Simulation summary

With B3LYP-D4/C-PCM, we obtain for the third transition state in the aqueous cleavage of the Ge-O bond of Ge(OH)3-OH by HCl (3 further explicit waters, etchant at 1 mol/L, its parts already together, associative path; at this point: Ge-O breaks) a Ge–O distance to the leaving group of 2.660 Å and an imaginary frequency magnitude of 58 cm-1. With B3LYP-D4/C-PCM, we obtain for TS3 (Ge(OH)3-OGe(OH)3 + H2SO4, Ge–O cleavage path, GeO2 cluster model, aq.) (3 further explicit waters, etchant at 1 mol/L, its parts already together, associative path; at this point: H transfer) a Ge–O distance to the leaving group of 2.001 Å and an imaginary frequency magnitude of 510 cm-1.